First-principles data

- adlayer of atomic C on Al-terminated D023-ZrAl3(110), 1.47 nm² cell: rev-vdW-DF2 (remark: the surface itself rearranges; at best metastable in rev-vdW-DF2) WF at 10.2 per nm² 4.09 eV, adsorbate Bader charge, averaged over the adlayer, at 10.2 adsorbates/nm² -2.66 e
- adsorbed CH3O on the (100) surface of rhodium, 1.16 nm² cell: rev-vdW-DF2 (remark: the surface itself rearranges; at best metastable in rev-vdW-DF2; a forced packing, past saturation) WF at 12.0 per nm² 3.91 eV, adsorbate Bader charge, averaged over the adlayer, at 12.0 adsorbates/nm² -0.44 e
- Al3Ni2 in #164, free-standing wire, 0.59 nm across and running along [0001],, 10 atoms per repeat, as Al6Ni4: RPBE on rescaled r2SCAN geometries (remark: this method missed its lab check on elements' work functions; counted from a Fermi level inside its gap) WF 4.23 eV